Calculations on amorphous germanium-arsenic-tellurium-sulfur (9 at.% Ge, 15 at.% As, 56 at.% Te and 20 at.% S) with r2SCAN with HSE06's shift (remark: a learned potential made the glass; this method failed a lab check: Tauc gap, between like materials) yield a calculated Tauc optical gap of 0.774 eV.
With r²SCAN, we obtain for amorphous Hf41Zr31La18Sc10 oxide (remark: a learned potential made the glass) a static dielectric constant of 22.6.
Calculations on a-Si$_{24.7}$Al$_{11.3}$B$_{4.4}$O$_{32.8}$N$_{26.8}$ with r²SCAN (remark: a learned potential made the glass) yield a static dielectric constant of 6.71.
With r2SCAN+rVV10, we obtain for amorphous silicon-tellurium-sulfur (46 at.% Si, 14 at.% Te and 40 at.% S) (remark: a learned potential made the glass) a material density of 2.530 g cm⁻³, a Young's modulus of 24.2 GPa, an average coordination number Z of 2.92, a bond length averaged over all bonds of 2.275 Å and an energy of formation ΔE$_{f}$ of -0.318 eV/atom.
Calculations on amorphous arsenic-tellurium-selenium (10 at.% As, 56 at.% Te and 34 at.% Se) with r2SCAN+rVV10 (remark: a learned potential made the glass) yield a material density of 5.268 g cm⁻³, a Young's modulus of 17.8 GPa, an average coordination number Z of 2.26, a bond length averaged over all bonds of 2.650 Å and an energy of formation ΔE$_{f}$ of 0.0807 eV/atom.
With r2SCAN+rVV10, we obtain for amorphous germanium-arsenic-tellurium-selenium (21 at.% Ge, 21 at.% As, 28 at.% Te and 30 at.% Se) (remark: a learned potential made the glass) a material density of 4.811 g cm⁻³, a Young's modulus of 19.0 GPa, an average coordination number Z of 2.63, a bond length averaged over all bonds of 2.509 Å and an energy of formation ΔE$_{f}$ of -0.0376 eV/atom.
With a learned potential, we obtain for amorphous silicon-arsenic-selenium (11.5 at.% Si, 34 at.% As and 54.5 at.% Se) a mass density ρ$_{m}$ of 3.817 g cm⁻³, a number density of atoms of 32.04 atoms/nm³ and a MCN of 2.58.
With r2SCAN with HSE06's shift, we obtain for amorphous Y-doped SiO$_{2}$ (17 cation % Y) (remark: a learned potential made the glass) a calculated Tauc optical gap of 6.70 eV and an index of refraction at 633 nm of 1.568.
With r2SCAN with HSE06's shift, we obtain for amorphous germanium-antimony-selenium (10 at.% Ge, 32 at.% Sb and 58 at.% Se) (remark: a learned potential made the glass; this method failed a lab check: Tauc gap, between like materials) a calculated Tauc optical gap of 1.33 eV.
With r2SCAN with HSE06's shift, we obtain for amorphous Ag18Se50S32 (remark: a learned potential made the glass; this method failed a lab check: Tauc gap, between like materials) a calculated Tauc optical gap of 0.883 eV.
Calculations on amorphous gallium-antimony-tellurium-selenium (15 at.% Ga, 33 at.% Sb, 44 at.% Te and 8 at.% Se) with r2SCAN with HSE06's shift (remark: a learned potential made the glass; this method failed a lab check: Tauc gap, between like materials) yield a calculated Tauc optical gap of 0.661 eV.
With r2SCAN with HSE06's shift, we obtain for amorphous La40Sr36Zr24 oxide (remark: a learned potential made the glass) a calculated Tauc optical gap of 4.97 eV and an index of refraction at 633 nm of 1.997.
With r2SCAN+rVV10, we obtain for amorphous germanium-arsenic-selenium (24 at.% Ge, 35 at.% As and 41 at.% Se) (remark: a learned potential made the glass) a material density of 4.515 g cm⁻³, a Young's modulus of 24.5 GPa, an average coordination number Z of 2.83, a bond length averaged over all bonds of 2.439 Å and an energy of formation ΔE$_{f}$ of -0.0591 eV/atom.
Calculations on a-Zr$_{18.1}$Ta$_{9.3}$Nb$_{3.7}$O$_{68.8}$ with r2SCAN with HSE06's shift (remark: a learned potential made the glass) yield a calculated Tauc optical gap of 4.58 eV and an index of refraction at 633 nm of 2.185.
With r2SCAN+rVV10, we obtain for amorphous Si68B24Al8 oxide (remark: a learned potential made the glass) a material density of 2.193 g cm⁻³, a Young's modulus of 57.6 GPa, an average coordination number of the cations of 3.75, a bond length averaged over all bonds of 1.581 Å and an energy of formation ΔE$_{f}$ of -2.88 eV/atom.
With r2SCAN+rVV10, we obtain for a-SbTe$_{4}$ (remark: a learned potential made the glass) a Young's modulus of 19.8 GPa, an average coordination number Z of 2.51 and an energy of formation ΔE$_{f}$ of 0.0592 eV/atom.